First-principles data

One H2O molecule in amorphous La₂Si₂O₇ network (at one cell's bottleneck, in a ring of 3 La, 1 Si and 4 O atoms, centred 1.66 Å from the nearest atom of the undisturbed glass, closest contact H to O 1.40 Å) was studied in PBE0-D3(BJ) on r2SCAN+rVV10 geometries (remark: not checked against measurements; a learned potential made the glass; bonds of the glass change; for the intact gas, which may also react with the glass; a lower site may be missing), where its energy barrier for diffusion along the easiest path through the glass (highest point minus lowest-energy site) equals 1.74 eV. One Ar atom in amorphous Hf₂Si₂O₅N₂ network (at one cell's bottleneck, in a ring of 1 Hf, 5 Si, 4 N and 2 O atoms, centred 2.06 Å from the nearest atom of the undisturbed glass, closest contact Ar to O 2.43 Å) was studied in r2SCAN on r2SCAN+rVV10 geometries (remark: not checked against measurements; a learned potential made the glass; the energy may include a settling of the glass), where its energy barrier for diffusion along the easiest path through the glass (highest point minus lowest-energy site) equals 2.73 eV. Within PBE0-D3(BJ) on r2SCAN+rVV10 geometries, one NH3 molecule in amorphous GeSe2 (at one cell's bottleneck, centred 2 Å from the nearest atom of the undisturbed glass, closest contact H to Se 2.40 Å) (remark: not checked against measurements; a learned potential made the glass; a lower path may be missing; counted from a lower form of the glass; the top is approximate, as no saddle converged) is found to have an energy barrier for diffusion along the easiest path through the glass (highest point minus lowest-energy site) of 0.91 eV. One Ar atom in amorphous Ta₃N₅ network was studied in rev-vdW-DF2 on r2SCAN+rVV10 geometries (remark: not checked against measurements; a learned potential made the glass; in some cells a lower path may be missing, or what the saddle joins is unconfirmed, or the barrier is only a lower bound for its path, or counted from a lower form of the glass), where its median diffusion barrier over 5 cells (highest point on the lowest-barrier path through the glass, relative to the lowest-energy site) equals 4.60 eV. Within r2SCAN on r2SCAN+rVV10 geometries, one CH4 molecule in amorphous SiCN:H with a hydrogen content of 21 at.% (simulation cell Si₄₆N₃₂C₂₆H₂₈) (at one cell's bottleneck, in a ring of 10 Si, 6 C and 4 N atoms, centred 1.82 Å from the nearest atom of the undisturbed glass, closest contact H to H 1.73 Å) (remark: not checked against measurements; the glass is a bond-switching model; for the intact gas, which may also react with the glass; counted from a lower form of the glass) is found to have an energy barrier for diffusion along the easiest path through the glass (highest point minus lowest-energy site) of 1.30 eV. One N2 molecule in amorphous Nb₂O₅ network was studied in rev-vdW-DF2 on r2SCAN+rVV10 geometries (remark: not checked against measurements; a learned potential made the glass; in some cells a lower path may be missing, or the energy may include a settling of the glass), where its median diffusion barrier over 5 cells (highest point on the lowest-barrier path through the glass, relative to the lowest-energy site) equals 2.18 eV. One Ar atom in amorphous TiSi₂O₆ network was studied in PBE0-D3(BJ) on r2SCAN+rVV10 geometries (remark: not checked against measurements; a learned potential made the glass; in some cells counted from a lower form of the glass), where its median diffusion barrier over 5 cells (highest point on the lowest-barrier path through the glass, relative to the lowest-energy site) equals 1.64 eV.